Calculated properties

According to hybrid DFT (HSE06), GaAlPSb [Pmm2] (+2% equibiaxial strain in (010)) has a theoretical band gap of 0.64 eV.